Calculated properties

Compound & System & Method & Remark & Result \\
\hline
monoclinic hafnium oxide & W interstitial, net spin 1 μB at charge -3 and 0 μB at charge -4 & DD-r²SCAN & one charge is never the lowest (negative U); such values missed their lab check & vertical photoionization energy (electron release from charge -4) 1.55 eV \\
amorphous In-Ga-Zn-O (In:Ga:Zn = 1:1:2) & O atom (bonded to 1 In and 3 Zn; 3.53 Å from the defect) at an O vacancy (charge 0; the missing O was bonded to 2 In and 2 Zn; nearest metals Zn at 1.6 Å, In at 1.9 Å, In at 2.4 Å, Zn at 2.6 Å and Ga at 3.3 Å) & LAK on r²SCAN geometries & such values missed their lab check; a learned potential made the glass & quadrupole coupling C_Q of ¹⁷O 2.75 MHz \\
amorphous Ga-Zn oxide (Ga:Zn = 1:5) & O atom (neighbours Ga at 1.89 Å (which has 4 O), Zn at 1.92 Å (3 O), Zn at 2.06 Å (4 O), Zn at 2.29 Å (4 O); 2.72 Å from the defect) at an O vacancy (charge +2; the missing O was bonded to 1 Ga and 3 Zn; nearest metals Zn at 2.0 Å, Zn at 2.4 Å, Zn at 2.6 Å, Ga at 2.6 Å and Zn at 3.0 Å), 1 eV broadening, energy scale calibrated to ZnO's measured peak & r²SCAN with a full core hole & not checked against measurements; a learned potential made the glass & peak cross-section of the O K-edge absorption (1st of 3 peaks) 1.27 Mb; peak cross-section of the O K-edge absorption (2nd of 3 peaks) 0.86 Mb; peak cross-section of the O K-edge absorption (3rd of 3 peaks) 0.50 Mb \\
α-cristobalite SiO2(101) with 4.9 single silanols per nm² & reaction O-Ta(NtBu)(NMe2)2* + H2O → O-Ta(NtBu)(NMe2)(OH)* + HNMe2 (co-reactant's ligand exchange; following O-H* + Ta(NtBu)(NMe2)3 → O-Ta(NtBu)(NMe2)2* + HNMe2; the grafted Ta is bonded to one O of the surface), 1.63 nm² cell & r²SCAN+rVV10 & - & zero-point correction to the adsorption energy before reaction 0.12 eV; zero-point correction to the reaction energy (from the separated reactants to the separated products) 0.09 eV \\